First-principles data

Within PET-MAD-S 1.6 (machine-learned potential), La_Ru[0] in La2Ru2Zn (C2/m, No. 12) (30-atom supercell, elemental reference states) is found to have a defect formation energy of 0.42 eV.
Within PBEsol, Li substituting for Pd (next to 4 Mo and 8 Pd) in MgMoPd6 (P4/mmm) (1 in 24) is found to have a substitution energy of 0.28 eV.
A thin film exposing the (001) face of CrPd4 (thickness ~8 Å, V replacing the outermost Cr atoms) was studied in r2SCAN (remark: doubtful), where its work function equals 4.83 eV.
Within PBEsol, the (11-20) surface of MgTi4InN2 (P-6m2, No. 187) (4.6 Å thick film) is found to have a work function of 3.60 eV.